DFT results

Pt2Co3Rh (space group #25)
functional: MACE-MPA-0 (machine-learned potential)
mean atomic volume: 13.4 Å^3/atom

GeSi5 (space group P2/c), +2% biaxial strain in the (001) plane
functional: Tersoff (force field)
mean atomic volume: 20.8 Å^3/atom